DFT results

At the r²SCAN+rVV10 with HSE06 band edges level, substitutional Cl on the O site (Cl_O) in benchrotrene (C9H6CrO3) (P2_1/m) (Wyckoff position 4f (0.43, 0.06, 0.28)) shows an E(0/+1) - E_VBM of 1.62 eV, a donor ionization energy (0/+1) of 2.55 eV, an acceptor ionization energy (−1/0) of 3.42 eV and an E_CBM - E(−1/0) of 0.75 eV.